Simulation summary

| Compound | Space group | System | Functional | Mean density of states in a window of roughly ±0.4 eV centred on E$_{F}$ [states/eV per atom] | Largest atomic spin magnetic moment [μ_B] | Strain-induced change in total energy [meV per atom] | Stress along the uniaxial loading direction (positive for tension) [GPa] |
|---|---|---|---|---|---|---|---|
| CrFeGa$_{2}$ | P4/mmm | +2.4% uniaxial strain along [110], other dimensions held | DFT (PBE) | 0.741 | 2.806 | 4.860 | 4.973 |